Relaxed structures from a DFT study of an O vacancy holding one H in amorphous Sn-Zn oxide (Sn:Zn = 1:2)

They can include metastable forms and reference structures, such as a clean host or a free molecule. Learned potentials proposed many of the starting structures, and made any amorphous part.

A periodic cell (HO87Sn22Zn44, charge +1), relaxed in r2SCAN:
154
Lattice="12.6214 0 0 0 12.6214 0 0 0 12.6214" pbc="T T T"
Sn 7.529 2.339 0.163
Zn 8.173 5.662 0.177
O 3.699 3.246 0.262
Zn 11.958 2.132 0.41
O 1.159 5.376 0.501
Zn 1.757 3.55 0.611
O 11.691 6.943 0.583
Sn 4.867 8.809 0.632
Zn 10.793 8.67 0.748
Zn 10.062 0.086 0.818
Zn 5.327 0.315 0.884
O 3.184 9.794 0.862
O 9.277 10.976 0.94
O 11.077 3.728 0.965
O 8.175 4.04 1.088
O 4.453 6.892 1.17
O 7.521 7.144 1.16
Zn 1.416 8.997 1.203
Zn 0.284 11.61 1.4
O 8.945 1.57 1.457
Zn 2.609 6.321 1.51
Zn 12.041 5.319 1.591
O 11.732 0.554 1.686
O 6.045 2.137 1.712
O 12.293 9.743 1.759
Sn 4.585 3.484 2.106
O 0.928 2.753 2.226
Sn 9.634 3.35 2.336
O 3.022 4.729 2.483
O 10.028 8.419 2.525
O 5.712 8.908 2.453
O 4.712 12.162 2.458
O 1.779 7.682 2.594
O 5.879 4.864 2.724
Sn 5.667 6.882 2.819
Zn 8.774 7.028 2.758
Zn 9.049 11.006 2.802
O 1.386 12.464 2.803
Zn 3.275 0.474 3.247
O 9.902 5.348 3.169
Zn 7.096 1.426 3.251
Zn 5.109 10.536 3.342
Sn 12.558 1.269 3.403
O 7.673 12.139 3.42
O 0.139 5.222 3.468
O 3.676 2.426 3.575
Sn 11.544 9.156 3.631
O 10.88 2.426 3.726
Sn 1.752 3.855 3.747
O 8.23 3.038 3.844
O 7.288 6.758 4.034
O 10.483 10.76 4.01
O 4.231 7.028 4.242
O 3.285 10.085 4.162
Sn 2.53 8.278 4.338
Zn 1.506 11.196 4.32
Zn 7.091 4.559 4.36
O 0.687 9.431 4.537
Sn 11.246 5.721 4.604
O 1.018 2.309 4.769
O 11.049 7.673 5.048
O 12.495 0.033 5.141
O 6.235 1.223 5.098
Zn 9.519 2.185 5.107
O 5.791 10.734 5.168
O 2.829 12.545 5.151
Zn 4.641 2.299 5.419
O 2.235 4.782 5.412
Sn 7.193 12.11 5.36
O 5.463 4.164 5.495
Zn 3.948 5.617 5.56
Zn 10.77 11.777 5.616
O 9.158 0.316 5.712
Zn 3.987 11.098 5.829
Zn 7.404 7.332 5.895
Sn 1.49 1.003 6.283
O 7.792 5.34 6.273
O 2.671 7.92 6.265
O 11.058 5.022 6.381
O 8.717 8.747 6.371
O 3.137 2.236 6.74
O 11.169 10.324 6.898
O 9.524 2.775 6.951
Zn 1.694 3.79 6.994
Sn 10.571 8.384 7.111
O 6.276 8.158 7.309
O 7.542 11.502 7.264
O 0.501 2.319 7.439
Sn 6.161 4.547 7.389
Zn 4.346 8.446 7.354
Zn 8.91 0.89 7.55
Sn 9.37 4.725 7.538
O 4.455 5.637 7.499
O 1.499 12.062 7.519
O 3.869 10.336 7.553
O 12.322 7.641 7.663
Zn 1.498 8.314 7.777
Zn 0.076 10.843 7.767
Sn 7.616 9.557 7.926
Zn 11.359 2.456 8.004
O 5.801 2.775 8.137
O 9.714 6.654 8.185
O 1.44 5.152 8.309
Zn 4.091 1.96 8.408
Zn 12.203 5.822 8.514
O 10.593 0.775 8.702
O 7.736 4.506 8.767
O 3.158 7.798 8.834
O 9.475 9.086 8.936
Sn 2.89 11.421 8.925
Zn 6.347 12.288 8.858
O 4.465 0.136 8.96
O 10.855 4.161 8.959
O 1.246 9.964 9.048
Sn 3.117 5.81 9.118
O 7.795 1.007 9.16
O 6.66 10.427 9.421
Zn 7.08 2.801 9.658
O 3.459 2.948 10.026
O 1.856 0.243 10.087
O 4.799 5.426 10.142
O 11.648 6.74 10.228
Sn 9.577 7.237 10.169
H 11.607 10.689 10.255
Sn 9.516 0.736 10.353
Zn 5.956 6.811 10.474
O 7.58 7.643 10.539
Zn 10.087 10.186 10.495
Zn 9.928 4.016 10.637
Zn 5.38 9.871 10.596
O 3.496 10.403 10.591
Zn 2.836 8.381 10.71
O 2.121 6.351 10.796
Zn 0.386 10.028 10.844
O 8.897 11.582 10.851
Zn 0.206 0.273 11.101
O 8.976 2.468 11.2
Sn 2.807 1.586 11.251
Zn 4.67 3.926 11.306
O 9.301 5.624 11.313
O 4.738 8.143 11.333
O 6.456 3.321 11.426
O 11.079 0.749 11.7
Sn 0.369 6.662 11.708
O 9.747 8.664 11.717
O 1.12 8.554 11.865
O 1.023 2.153 11.979
O 0.875 11.388 12.208
O 6.855 0.476 12.341
Zn 7.834 8.519 12.348
Zn 2.854 11.262 12.276
O 3.692 0.346 12.448
O 6.415 9.915 12.431
Zn 7.734 11.402 12.44

A periodic cell (HO87Sn22Zn44, charge +1), relaxed in HSE06:
154
Lattice="12.6214 0 0 0 12.6214 0 0 0 12.6214" pbc="T T T"
Sn 7.528 2.348 0.174
Zn 8.188 5.651 0.171
O 3.72 3.257 0.295
Zn 11.964 2.131 0.423
O 1.177 5.37 0.481
Zn 1.783 3.541 0.619
O 11.719 6.928 0.577
Sn 4.877 8.801 0.632
Zn 10.81 8.638 0.749
Zn 10.058 0.104 0.817
O 3.202 9.782 0.84
Zn 5.302 0.357 0.878
O 11.076 3.722 0.985
O 9.26 11.002 0.957
O 8.182 4.038 1.094
O 7.538 7.141 1.146
O 4.467 6.897 1.179
Zn 1.425 8.995 1.206
Zn 0.273 11.61 1.405
O 8.945 1.589 1.455
Zn 2.62 6.31 1.523
Zn 12.065 5.302 1.584
O 11.731 0.558 1.696
O 6.049 2.159 1.721
O 12.301 9.739 1.769
Sn 4.585 3.491 2.124
O 0.922 2.762 2.234
Sn 9.634 3.349 2.341
O 5.709 8.902 2.447
O 4.702 12.171 2.445
O 3.013 4.718 2.502
O 10.06 8.392 2.529
O 1.803 7.685 2.596
O 5.862 4.877 2.734
Zn 8.765 7.03 2.749
Sn 5.655 6.888 2.831
Zn 9.042 11.013 2.814
O 1.374 12.473 2.806
Zn 3.268 0.476 3.249
O 9.897 5.345 3.175
Zn 7.091 1.434 3.263
Zn 5.106 10.546 3.33
Sn 12.558 1.271 3.404
O 7.684 12.155 3.447
O 0.131 5.223 3.482
O 3.686 2.427 3.574
Sn 11.546 9.156 3.629
O 10.879 2.414 3.717
O 8.237 3.045 3.844
Sn 1.736 3.858 3.751
O 7.277 6.768 4.027
O 10.476 10.738 4.017
O 4.225 7.033 4.241
O 3.281 10.082 4.155
Sn 2.533 8.286 4.332
Zn 1.502 11.198 4.315
Zn 7.089 4.564 4.359
O 0.688 9.426 4.516
Sn 11.233 5.74 4.59
O 1.028 2.301 4.756
O 11.068 7.68 5.047
O 12.482 0.049 5.136
O 6.239 1.227 5.117
Zn 9.522 2.181 5.106
O 5.787 10.764 5.152
O 2.81 12.543 5.151
Zn 4.634 2.308 5.417
O 2.241 4.762 5.41
Sn 7.188 12.123 5.368
O 5.468 4.166 5.504
Zn 3.942 5.62 5.569
Zn 10.762 11.768 5.613
O 9.15 0.317 5.734
Zn 3.988 11.104 5.817
Zn 7.407 7.334 5.894
O 2.664 7.913 6.245
Sn 1.484 1.002 6.274
O 11.019 5.039 6.35
O 7.784 5.347 6.283
O 8.732 8.733 6.383
O 3.132 2.217 6.745
O 9.529 2.795 6.946
O 11.168 10.316 6.907
Zn 1.705 3.777 7.001
Sn 10.575 8.384 7.119
O 7.526 11.477 7.248
O 6.28 8.182 7.294
Zn 4.344 8.456 7.345
O 0.493 2.313 7.413
Sn 6.166 4.542 7.385
Sn 9.37 4.738 7.531
O 4.477 5.637 7.51
O 3.833 10.334 7.533
O 1.491 12.078 7.521
Zn 8.917 0.931 7.558
O 12.315 7.642 7.666
Zn 1.499 8.317 7.762
Zn 0.061 10.868 7.787
Sn 7.622 9.553 7.915
Zn 11.36 2.469 8.005
O 5.793 2.791 8.147
O 9.722 6.655 8.198
O 1.464 5.142 8.317
Zn 4.099 1.943 8.408
Zn 12.218 5.829 8.533
O 10.585 0.8 8.726
O 7.741 4.496 8.746
O 3.163 7.794 8.822
Zn 6.351 12.268 8.85
O 4.458 0.11 8.94
O 10.852 4.173 8.945
O 9.464 9.079 8.93
Sn 2.881 11.414 8.91
O 1.246 9.968 9.037
Sn 3.127 5.82 9.114
O 7.792 1 9.161
O 6.664 10.405 9.408
Zn 7.078 2.801 9.663
O 3.466 2.907 10.045
O 1.837 0.219 10.083
O 4.773 5.421 10.161
O 11.657 6.739 10.243
Sn 9.585 7.232 10.172
H 11.608 10.692 10.252
Sn 9.503 0.743 10.36
Zn 5.945 6.804 10.486
O 7.592 7.606 10.545
Zn 10.063 10.187 10.486
Zn 9.92 4.015 10.62
Zn 5.385 9.876 10.602
O 3.496 10.402 10.568
Zn 2.846 8.377 10.704
O 2.11 6.364 10.771
Zn 0.405 10.021 10.841
O 8.901 11.599 10.866
Zn 0.184 0.253 11.109
Sn 2.776 1.556 11.23
O 8.967 2.467 11.195
Zn 4.667 3.9 11.31
O 9.322 5.626 11.309
O 4.744 8.144 11.34
O 6.465 3.325 11.437
O 11.066 0.762 11.7
Sn 0.384 6.662 11.707
O 9.762 8.656 11.708
O 1.126 8.546 11.869
O 1.03 2.149 11.985
O 0.874 11.384 12.214
Zn 7.84 8.506 12.335
Zn 2.857 11.251 12.26
O 3.685 0.346 12.417
O 6.859 0.494 12.362
O 6.417 9.903 12.431
Zn 7.723 11.411 12.452

A periodic cell (HO87Sn22Zn44, net moment 1 μB), relaxed in r2SCAN:
154
Lattice="12.6214 0 0 0 12.6214 0 0 0 12.6214" pbc="T T T"
Zn 7.758 11.433 0.004
Sn 7.552 2.316 0.149
Zn 11.957 2.149 0.201
O 11.676 6.792 0.174
Zn 8.05 5.629 0.332
O 3.799 3.498 0.382
Zn 1.87 3.568 0.661
Sn 4.87 8.834 0.682
Zn 10.169 0.139 0.81
Zn 5.215 0.442 0.816
O 1.261 5.422 0.751
Zn 10.58 9.474 0.907
O 3.204 9.844 0.851
O 11.134 3.689 1
O 8.178 3.979 1.134
Zn 1.436 9.04 1.116
O 9.352 11.051 1.135
O 4.545 6.926 1.271
O 8.983 1.545 1.441
O 7.511 7.108 1.366
Zn 0.436 11.692 1.376
Zn 12.006 5.344 1.543
O 11.858 0.618 1.618
O 6.036 2.178 1.698
Zn 2.732 6.37 1.693
O 12.356 9.827 1.755
Sn 4.645 3.583 2.193
O 1.041 2.795 2.265
Sn 9.683 3.322 2.337
O 4.682 12.185 2.38
O 10.223 8.333 2.477
O 5.754 8.979 2.49
O 1.806 7.791 2.598
O 3.164 4.857 2.756
O 5.985 4.926 2.784
O 1.454 12.505 2.825
Sn 5.79 6.964 2.919
Zn 8.889 7.069 2.898
Zn 9.107 11.216 3.016
Zn 7.074 1.5 3.212
O 9.984 5.328 3.188
Zn 3.324 0.52 3.266
Zn 5.134 10.611 3.33
Sn 0.012 1.317 3.371
O 0.181 5.282 3.423
O 7.6 12.213 3.376
O 3.698 2.443 3.579
Sn 11.65 9.14 3.631
O 10.917 2.375 3.712
O 8.281 2.997 3.837
Sn 1.761 3.913 3.794
O 10.644 10.802 3.96
O 7.402 6.809 4.126
O 3.33 10.137 4.191
O 4.28 7.102 4.295
Zn 7.068 4.465 4.386
Sn 2.572 8.335 4.361
Zn 1.542 11.25 4.351
Sn 11.331 5.734 4.63
O 0.757 9.479 4.56
O 1.027 2.348 4.809
O 11.158 7.685 5.025
O 12.548 0.057 5.13
O 6.204 1.312 5.054
Zn 9.569 2.128 5.087
O 5.813 10.787 5.162
O 2.882 12.596 5.183
Sn 7.152 12.219 5.324
Zn 4.567 2.305 5.425
O 5.359 4.135 5.502
O 2.181 4.833 5.481
Zn 3.939 5.607 5.523
Zn 10.838 11.776 5.621
O 9.175 0.261 5.682
Zn 4.008 11.11 5.859
Zn 7.699 7.25 6.016
O 8.671 9.073 6.007
O 7.703 5.057 6.184
Sn 1.474 1.002 6.31
O 2.636 7.936 6.292
O 11.253 4.872 6.356
O 3.102 2.25 6.782
O 11.289 10.301 6.796
O 9.543 2.728 6.909
Zn 1.67 3.784 7.036
Sn 10.426 8.467 7.042
O 9.352 6.749 7.234
O 6.275 8.142 7.228
O 7.379 11.707 7.245
Zn 4.328 8.37 7.347
Sn 6.148 4.508 7.398
Sn 9.383 4.733 7.37
O 0.484 2.294 7.509
O 4.489 5.665 7.473
O 1.544 11.989 7.476
Zn 8.887 0.864 7.55
Sn 7.503 9.69 7.585
O 3.992 10.31 7.578
O 12.153 7.641 7.766
Zn 1.405 8.131 7.786
Zn 0.15 10.716 7.767
Zn 11.309 2.462 8.017
O 5.818 2.729 8.129
O 1.532 5.196 8.312
Zn 12.224 5.724 8.344
Zn 4.088 1.977 8.416
O 9.258 9.308 8.557
O 10.543 0.765 8.717
O 7.838 4.441 8.755
O 10.729 4.243 8.871
O 3.11 7.71 8.883
Sn 2.915 11.37 8.903
Zn 6.279 12.287 8.9
O 4.407 0.156 8.982
O 1.348 9.862 9.031
Sn 3.26 5.724 9.148
O 7.771 0.948 9.2
O 6.774 10.418 9.37
Zn 7.04 2.739 9.668
O 1.695 0.136 10.046
O 3.47 2.966 10.034
O 5.077 5.383 10.025
O 12.091 6.233 10.243
Zn 9.47 4.083 10.348
Zn 8.712 9.67 10.337
H 11.776 10.819 10.306
Sn 9.477 0.613 10.376
Zn 6.106 6.857 10.45
Zn 2.986 8.519 10.644
Zn 5.567 9.803 10.629
O 3.64 10.455 10.578
O 7.544 7.938 10.717
Zn 0.413 9.846 10.811
Zn 12.577 12.328 10.878
O 2.552 5.863 11.006
O 8.94 11.475 11.035
Sn 2.57 1.581 11.085
O 8.986 2.402 11.19
Sn 10.43 7.088 11.164
Zn 4.668 3.994 11.345
O 6.462 3.303 11.425
O 4.77 8.146 11.385
O 9.195 5.574 11.466
O 11.108 0.682 11.666
Sn 0.796 6.404 11.695
O 1.305 8.381 11.762
O 1.023 2.458 11.923
O 9.655 8.805 12.013
O 0.976 11.224 12.235
Zn 2.947 11.321 12.247
O 3.57 0.507 12.381
O 6.835 0.463 12.379
O 6.423 9.972 12.528
Zn 7.756 8.429 12.584

A periodic cell (HO87Sn22Zn44, net moment 1 μB), relaxed in HSE06:
154
Lattice="12.6214 0 0 0 12.6214 0 0 0 12.6214" pbc="T T T"
Zn 11.961 2.147 0.211
Sn 7.557 2.324 0.152
O 11.701 6.803 0.188
Zn 8.072 5.62 0.327
O 3.812 3.49 0.399
Zn 1.884 3.556 0.676
O 1.274 5.413 0.74
Sn 4.857 8.836 0.69
Zn 10.166 0.15 0.813
Zn 5.212 0.46 0.816
O 3.2 9.841 0.843
Zn 10.56 9.473 0.927
O 11.13 3.686 1.009
O 8.19 3.976 1.134
Zn 1.43 9.035 1.122
O 9.348 11.063 1.137
O 4.549 6.934 1.277
O 8.987 1.562 1.431
O 7.509 7.096 1.359
Zn 0.422 11.689 1.381
Zn 12.019 5.332 1.538
O 11.855 0.62 1.628
O 6.048 2.193 1.703
Zn 2.743 6.356 1.713
O 12.351 9.823 1.767
Sn 4.646 3.575 2.203
O 1.032 2.797 2.277
Sn 9.685 3.318 2.339
O 4.69 12.195 2.381
O 10.218 8.342 2.501
O 5.745 8.97 2.486
O 1.825 7.788 2.599
O 3.147 4.824 2.753
O 5.963 4.929 2.792
O 1.44 12.508 2.828
Sn 5.785 6.963 2.916
Zn 8.879 7.066 2.885
Zn 9.104 11.197 3.016
Zn 7.073 1.501 3.222
O 9.986 5.333 3.169
Zn 3.316 0.51 3.264
Zn 5.138 10.615 3.325
Sn 0.012 1.316 3.374
O 0.175 5.281 3.432
O 7.625 12.224 3.404
O 3.715 2.431 3.573
Sn 11.647 9.142 3.637
O 10.916 2.365 3.701
O 8.291 3.006 3.833
Sn 1.741 3.915 3.798
O 10.639 10.788 3.97
O 7.388 6.817 4.118
O 3.329 10.132 4.184
O 4.271 7.094 4.276
Sn 2.579 8.339 4.35
Zn 7.068 4.471 4.384
Zn 1.534 11.248 4.352
O 0.759 9.469 4.535
Sn 11.315 5.745 4.607
O 1.04 2.337 4.797
O 11.177 7.683 5.02
O 12.538 0.07 5.129
O 6.219 1.313 5.073
Zn 9.575 2.128 5.088
O 5.813 10.818 5.149
O 2.858 12.588 5.186
Sn 7.158 12.227 5.333
Zn 4.566 2.307 5.42
O 5.365 4.13 5.508
O 2.191 4.814 5.474
Zn 3.942 5.606 5.526
Zn 10.836 11.76 5.626
O 9.175 0.262 5.699
Zn 4.013 11.117 5.844
Zn 7.701 7.267 6.01
O 8.692 9.073 6.028
O 7.695 5.067 6.19
Sn 1.467 1 6.304
O 11.194 4.846 6.289
O 2.635 7.93 6.267
O 3.099 2.229 6.784
O 11.295 10.286 6.812
O 9.534 2.737 6.91
Zn 1.686 3.771 7.035
Sn 10.433 8.458 7.053
O 9.361 6.748 7.218
O 6.285 8.174 7.212
O 7.383 11.682 7.232
Zn 4.331 8.39 7.335
Sn 6.155 4.497 7.387
Sn 9.382 4.74 7.351
O 0.473 2.293 7.482
O 4.514 5.657 7.481
O 1.527 12.017 7.501
Zn 8.894 0.884 7.557
Sn 7.526 9.687 7.597
O 3.956 10.315 7.556
O 12.152 7.624 7.775
Zn 1.408 8.148 7.763
Zn 0.116 10.766 7.824
Zn 11.304 2.476 8.011
O 5.807 2.746 8.143
O 1.56 5.18 8.316
Zn 4.086 1.966 8.423
Zn 12.247 5.724 8.393
O 9.268 9.294 8.563
O 10.538 0.786 8.739
O 7.842 4.438 8.735
O 10.728 4.269 8.845
O 3.124 7.713 8.864
Sn 2.913 11.367 8.892
Zn 6.283 12.275 8.888
O 4.405 0.137 8.957
O 1.351 9.861 9.022
Sn 3.271 5.742 9.139
O 7.771 0.944 9.199
O 6.769 10.414 9.355
Zn 7.044 2.74 9.669
O 5.055 5.38 10.037
O 1.705 0.125 10.06
O 3.47 2.924 10.058
H 11.791 10.846 10.24
Zn 9.468 4.112 10.333
O 12.104 6.168 10.295
Zn 8.735 9.665 10.344
Sn 9.466 0.626 10.38
Zn 6.078 6.859 10.464
Zn 2.99 8.511 10.634
Zn 5.595 9.778 10.64
O 3.642 10.448 10.554
O 7.487 7.981 10.716
Zn 0.429 9.85 10.802
Zn 12.566 12.342 10.879
O 2.549 5.906 10.982
O 8.936 11.49 11.027
Sn 2.568 1.558 11.099
O 8.975 2.415 11.172
Sn 10.471 7.098 11.184
Zn 4.667 3.968 11.343
O 6.47 3.303 11.434
O 4.755 8.15 11.408
O 9.206 5.612 11.45
O 11.092 0.693 11.666
Sn 0.813 6.41 11.71
O 1.304 8.379 11.763
O 1.038 2.433 11.943
O 9.643 8.794 12.026
O 0.954 11.223 12.232
Zn 2.932 11.302 12.217
O 3.572 0.486 12.371
O 6.848 0.479 12.395
O 6.409 9.971 12.549
Zn 7.741 8.423 12.583
Zn 7.752 11.435 12.616

A periodic cell (HO87Sn22Zn44, charge -1), relaxed in r2SCAN:
154
Lattice="12.6214 0 0 0 12.6214 0 0 0 12.6214" pbc="T T T"
Zn 11.957 2.088 0.239
Sn 7.546 2.317 0.154
Zn 8.173 5.659 0.174
O 3.754 3.358 0.348
Zn 1.806 3.567 0.624
O 1.21 5.394 0.565
O 11.711 6.923 0.595
Sn 4.846 8.822 0.631
Zn 10.859 8.696 0.702
Zn 10.112 0.082 0.762
Zn 5.298 0.34 0.819
O 3.21 9.868 0.887
O 9.293 10.998 0.936
O 11.135 3.683 0.961
O 8.213 4.023 1.063
O 4.478 6.904 1.194
O 7.484 7.103 1.194
Zn 1.461 9.016 1.232
Zn 0.323 11.641 1.325
O 8.976 1.554 1.431
O 11.775 0.579 1.642
Zn 12.067 5.291 1.598
Zn 2.651 6.312 1.551
O 6.069 2.141 1.708
O 12.334 9.767 1.767
O 1.014 2.765 2.249
Sn 4.636 3.521 2.155
Sn 9.668 3.326 2.307
O 5.728 8.938 2.438
O 4.76 12.21 2.442
O 10.075 8.424 2.493
O 3.111 4.793 2.626
O 1.828 7.693 2.614
Zn 8.821 7.041 2.74
O 5.953 4.889 2.754
Sn 5.731 6.913 2.816
Zn 9.093 11.039 2.792
O 1.417 12.462 2.776
O 9.935 5.342 3.143
Zn 3.294 0.48 3.228
Zn 7.083 1.41 3.255
Zn 5.117 10.568 3.314
Sn 12.6 1.279 3.364
O 7.707 12.149 3.432
O 0.167 5.211 3.484
O 3.727 2.421 3.595
Sn 11.567 9.167 3.623
O 10.907 2.409 3.707
O 8.25 3.027 3.815
Sn 1.79 3.853 3.779
O 7.35 6.818 4.038
O 10.48 10.748 4.045
O 3.306 10.095 4.152
O 4.303 7.066 4.27
Zn 1.506 11.203 4.317
Zn 7.137 4.558 4.382
Sn 2.563 8.289 4.357
O 0.714 9.431 4.522
Sn 11.265 5.744 4.591
O 1.044 2.292 4.779
O 11.076 7.688 5.04
O 12.511 0.024 5.096
O 6.271 1.21 5.129
Zn 9.538 2.149 5.068
O 5.8 10.744 5.137
O 2.861 12.544 5.13
Zn 4.658 2.269 5.443
Sn 7.228 12.084 5.37
O 5.482 4.143 5.495
O 2.265 4.766 5.452
Zn 3.976 5.613 5.531
O 9.178 0.305 5.742
Zn 10.816 11.745 5.671
Zn 4 11.085 5.829
Zn 7.438 7.381 5.898
Sn 1.493 0.945 6.284
O 7.777 5.373 6.266
O 2.671 7.92 6.28
O 11.055 5.017 6.352
O 8.769 8.768 6.407
O 3.138 2.2 6.751
O 9.453 2.84 6.869
O 11.282 10.323 6.934
Zn 1.714 3.734 7.004
Sn 10.627 8.425 7.162
O 6.317 8.169 7.327
O 7.529 11.463 7.27
O 0.497 2.27 7.433
Sn 6.161 4.551 7.389
Zn 4.375 8.4 7.359
O 1.518 11.951 7.445
Zn 8.787 1.022 7.527
Sn 9.368 4.764 7.514
O 4.473 5.663 7.482
O 3.897 10.286 7.538
O 12.353 7.597 7.665
Zn 1.488 8.407 7.779
Zn 11.353 2.503 7.958
Sn 7.682 9.536 8.001
O 5.781 2.779 8.131
O 9.714 6.668 8.196
Zn 12.532 11.047 8.187
O 1.448 5.096 8.307
Zn 4.09 1.926 8.427
Zn 12.232 5.814 8.549
O 10.414 0.973 8.639
O 7.738 4.483 8.75
O 3.177 7.777 8.841
Zn 6.311 12.241 8.815
O 4.449 0.086 8.876
O 10.845 4.175 8.924
Sn 2.874 11.36 8.891
O 9.545 9.098 8.987
Sn 3.113 5.794 9.107
O 1.264 9.901 9.134
O 7.717 0.972 9.184
H 11.915 12.077 9.296
O 6.691 10.429 9.457
Zn 7.049 2.784 9.663
O 1.85 0.195 10.021
O 3.468 2.89 10.052
O 4.8 5.373 10.12
Sn 9.583 7.255 10.19
Sn 9.486 0.691 10.331
O 11.652 6.658 10.273
Zn 5.931 6.784 10.447
O 7.54 7.645 10.473
Zn 9.887 4.001 10.582
Zn 5.401 9.833 10.594
O 3.55 10.412 10.577
Zn 2.818 8.423 10.674
Zn 10.389 10.126 10.682
Zn 0.01 12.452 10.726
O 2.114 6.261 10.78
O 9.028 11.48 10.812
Zn 0.122 9.797 10.949
Sn 2.657 1.541 11.201
O 8.97 2.44 11.182
Zn 4.649 3.888 11.325
O 9.239 5.599 11.27
O 4.723 8.12 11.341
O 6.45 3.301 11.433
O 11.089 0.72 11.647
Sn 0.407 6.631 11.736
O 9.63 8.559 11.811
O 1.023 2.349 11.941
O 1.249 8.475 11.933
O 0.864 11.351 12.142
Zn 2.82 11.263 12.21
O 6.881 0.443 12.329
Zn 7.765 8.475 12.339
O 3.624 0.389 12.442
O 6.409 9.911 12.43
Zn 7.787 11.36 12.362

A periodic cell (HO87Sn22Zn44, charge -1), relaxed in HSE06:
154
Lattice="12.6214 0 0 0 12.6214 0 0 0 12.6214" pbc="T T T"
Sn 7.546 2.323 0.163
Zn 8.182 5.645 0.169
Zn 11.966 2.085 0.251
O 3.775 3.37 0.373
O 1.224 5.394 0.541
Zn 1.83 3.565 0.63
O 11.734 6.913 0.595
Sn 4.849 8.818 0.632
Zn 10.866 8.671 0.703
Zn 10.108 0.097 0.766
Zn 5.274 0.376 0.817
O 3.224 9.862 0.874
O 11.132 3.676 0.976
O 9.276 11.022 0.953
O 8.22 4.017 1.069
O 4.489 6.911 1.2
O 7.488 7.092 1.19
Zn 1.467 9.016 1.235
Zn 0.312 11.643 1.33
O 8.973 1.569 1.432
Zn 12.089 5.275 1.59
Zn 2.659 6.305 1.56
O 11.773 0.583 1.655
O 6.073 2.161 1.717
O 12.341 9.764 1.779
Sn 4.638 3.528 2.169
O 1.008 2.775 2.256
Sn 9.67 3.324 2.312
O 5.727 8.934 2.43
O 4.755 12.218 2.436
O 10.095 8.41 2.498
O 3.099 4.778 2.629
O 1.85 7.696 2.616
Zn 8.817 7.042 2.735
O 5.935 4.9 2.762
Sn 5.728 6.92 2.819
Zn 9.089 11.036 2.807
O 1.407 12.473 2.779
O 9.934 5.34 3.146
Zn 3.289 0.483 3.231
Zn 7.085 1.415 3.261
Zn 5.121 10.576 3.308
Sn 12.602 1.284 3.365
O 0.161 5.21 3.495
O 7.72 12.159 3.458
O 3.737 2.425 3.592
Sn 11.572 9.165 3.622
O 10.908 2.401 3.699
O 8.259 3.033 3.814
Sn 1.777 3.857 3.78
O 7.34 6.824 4.031
O 10.483 10.729 4.049
O 3.309 10.094 4.147
O 4.301 7.069 4.26
Sn 2.571 8.298 4.348
Zn 1.502 11.208 4.313
Zn 7.136 4.562 4.378
O 0.72 9.429 4.501
Sn 11.257 5.759 4.577
O 1.057 2.287 4.766
O 11.102 7.691 5.029
O 12.504 0.041 5.092
O 6.279 1.215 5.143
Zn 9.543 2.152 5.07
O 5.802 10.776 5.129
O 2.845 12.544 5.129
Zn 4.654 2.279 5.44
O 2.276 4.751 5.444
Sn 7.228 12.1 5.378
O 5.49 4.145 5.503
Zn 3.975 5.622 5.539
Zn 10.816 11.735 5.667
O 9.174 0.309 5.758
Zn 4.002 11.095 5.818
Zn 7.445 7.376 5.896
Sn 1.489 0.947 6.275
O 11.016 5.037 6.321
O 7.773 5.375 6.276
O 2.668 7.907 6.255
O 8.786 8.75 6.414
O 3.136 2.184 6.754
O 9.467 2.855 6.869
O 11.276 10.312 6.944
Zn 1.726 3.726 7.002
Sn 10.626 8.425 7.18
O 6.325 8.189 7.309
Zn 4.377 8.413 7.35
O 7.53 11.44 7.252
O 0.491 2.271 7.405
Sn 6.168 4.543 7.384
O 1.514 11.973 7.448
Zn 8.81 1.048 7.536
Sn 9.37 4.774 7.51
O 4.495 5.656 7.494
O 3.861 10.283 7.516
O 12.344 7.599 7.668
Zn 1.492 8.409 7.759
Zn 11.358 2.518 7.961
Sn 7.687 9.533 7.983
O 5.774 2.792 8.141
O 9.718 6.665 8.212
Zn 12.536 11.049 8.188
O 1.47 5.089 8.308
Zn 4.096 1.907 8.427
Zn 12.247 5.823 8.574
O 10.419 0.999 8.67
O 7.742 4.471 8.729
O 3.188 7.773 8.826
Zn 6.321 12.224 8.81
O 4.449 0.06 8.853
O 10.844 4.189 8.914
Sn 2.867 11.355 8.877
O 9.52 9.085 8.982
Sn 3.117 5.806 9.101
O 1.274 9.902 9.116
O 7.723 0.966 9.179
H 11.875 12.063 9.301
O 6.685 10.402 9.432
Zn 7.05 2.78 9.664
O 1.838 0.176 10.013
O 3.473 2.844 10.069
O 4.762 5.37 10.142
Sn 9.578 7.25 10.196
Sn 9.48 0.696 10.34
O 11.653 6.663 10.291
Zn 5.904 6.778 10.469
O 7.538 7.599 10.491
Zn 9.88 3.998 10.569
Zn 5.404 9.838 10.6
O 3.551 10.414 10.556
O 2.084 6.288 10.741
Zn 2.817 8.428 10.659
Zn 10.37 10.132 10.694
Zn 12.612 12.441 10.734
O 9.014 11.501 10.825
Zn 0.123 9.79 10.958
Sn 2.629 1.514 11.188
O 8.963 2.436 11.181
Zn 4.648 3.855 11.323
O 9.255 5.598 11.267
O 6.461 3.301 11.44
O 4.717 8.127 11.35
O 11.077 0.728 11.651
Sn 0.413 6.642 11.736
O 9.626 8.544 11.809
O 1.257 8.472 11.939
O 1.034 2.348 11.951
Zn 2.821 11.253 12.194
O 0.869 11.359 12.151
O 6.878 0.461 12.35
Zn 7.76 8.456 12.334
O 3.615 0.389 12.418
O 6.406 9.899 12.431
Zn 7.772 11.371 12.38
